DFT results

We ran hybrid DFT (HSE06) on a pair made of an oxygen vacancy defect and titanium incorporated on the hafnium sublattice (VO–TiHf) in monoclinic hafnia (charge +1, spin 1/2, on the O site with 3 Hf at a mean 2.08 Å, about C1 symmetry, nucleus: Hf with 6 O at 2.00 to 2.21 Å, 3.56 Å from the atom with the most spin) (remark: hardly checked against measurements for such a metal; the isotropic part lacks core polarization) and found that its ¹⁷⁷Hf A-tensor eigenvalue of smallest magnitude is -3.32 MHz, its intermediate-magnitude principal value of the ¹⁷⁷Hf hyperfine tensor is -5.81 MHz and its largest-magnitude principal value of the ¹⁷⁷Hf hyperfine tensor is -6.06 MHz.